Simulation summary

compound  space group  method  remark  alloy formation enthalpy from the Cm parent compounds Zn$_{4}$SeS$_{2}$Te and Cd$_{4}$SeS$_{2}$Te [meV per atom]
Zn$_{2}$Cd$_{2}$SeS$_{2}$Te  Cm, monoclinic  LDA  doubtful: it includes the strain energy of another functional's geometry  1.534